* monoclinic In₂Cu₂S₃O (Cm): DFT (PBEsol) ω_max(Γ) of the simulation cell 530.2 cm^-1, ΔE_mix vs. R-3m CuInO₂ and R-3m CuInS₂ 75.84 meV per atom
* InHSe (P-1): rev-vdW-DF2 enthalpy of formation -0.3 eV per atom
* orthorhombic CuV₅ (Cmmm): vdW-DF density of states within about 0.2 eV of the Fermi energy 1.284 states/eV per atom
* cubic Zn₃BeTe₄ (P-43m), +0.75% biaxial strain in the (111) plane: PBEsol+D3(BJ) computed direct band gap 1.842 eV
* rhombohedral CuCNTe (R3m): DFT-LDA electron band mass 0.68 m_e
* chalcopyrite ZnSiAs2 (I-42d): DFT-LDA computed direct band gap 0.965 eV [observed: smallest direct gap 2.13 eV (chalcopyrite, 298 K)]
* rhombohedral Ba₂NF (R-3m), at 2 GPa: BEEF-vdW cell volume per atom 23 Å^3/atom
* orthorhombic Na₃SbS₂Se₂ (Fmm2): HSE06 hybrid DFT computed direct band gap 2.558 eV